At the DFT (PBE) level, Cs2AgAs in Cmcm shows a density ρ of 4.85 g/cm^3, an energy above the lowest-energy combination of other phases of -39 meV/atom and an E_coh of 2.10 eV/atom.